DFT results

Task: estimate the DD-r²SCANH with spin-orbit coupling result for monoclinic LiTa<sub>3</sub>O<sub>8</sub> (space group C2/c, #15).
Answer: theoretical band gap 5.69 eV

Q: What does Ziman's formula (on r²SCAN's electron-phonon coupling, with PBEsol's spin-orbit correction) give for hexagonal WC (space group P-6m2, #187)?
A: The rise of the phonon-limited resistivity with temperature at 300 K in r2SCAN, with any correction for spin-orbit coupling is 0.529 % per K.

Q: What does r²SCAN+rVV10 give for a (101) slab of monoclinic Sc<sub>5</sub>SnTe<sub>5</sub> (space group C2/m, #12)?
A: The work function is 4.01 eV.

Task: estimate the r2SCAN meta-GGA result for a (40-1) slab of monoclinic Sc<sub>5</sub>NCl<sub>8</sub> (space group C2/m, #12).
Answer: surface energy 0.20 J/m2

Q: What does r2SCAN meta-GGA give for orthorhombic ScPtSi (space group Pnma, #62)?
A: The density is 8.95 g/cm³, the energy above competing phases is -56 meV/atom, the cohesive energy is 6.06 eV/atom and the states at Fermi level is 0.36 per eV per atom.

Q: What does r²SCAN+D4 give for rhombohedral Lu<sub>2</sub>CI<sub>2</sub> (space group R-3m, #166)?
A: The theoretical band gap is 0.70 eV.

Task: estimate the HSE06 with spin-orbit coupling where it matters, at 300 K result for AgCd2GaO4 (space group I-42m).
Answer: density-of-states mass of the holes in HSE06 7.49 mₑ

Task: estimate the r2SCAN meta-GGA result for the (110) surface of BaGa2SiS6 (space group P1).
Answer: surface energy 0.46 J/m2